Simulation summary

When Ge substituting for Si in LaRu2Si2N (space group I4/mmm) (25% Ge) is calculated with r²SCAN+SOC, the DOS within ~0.4 eV of EF is 0.355 states/eV per atom. When Sb substituting for Ge in SiGe (space group Pnnm) (1 in 16) is calculated with optPBE-vdW (remark: doubtful: it includes the strain energy of another functional's geometry), the substitutional energy is 1.18 eV. When a (110)-oriented LaYAu₄ surface (space group P4/mmm) (film thickness 10.6 Å) is calculated with GGA-PBEsol, the surface energy σ is 0.83 J/m2. We ran r²SCAN on In6GaAlN8 (space group Pm) and found that its unit-cell parameter a is 5.963 angstrom, its unit-cell parameter b is 3.442 angstrom and its unit-cell parameter c is 11.22 angstrom.